DFT results

Compound; Symmetry; Method; Remark; Mixing energy relative to RbMgH2F and RbMgH2Cl in the P4/mmm structure [meV per atom]
Rb2Mg2H4ClF; I4/mmm, No. 139; PET-MAD-S 1.6 (machine-learned potential); doubtful: the cell and its end members may not have kept one structure; 23.09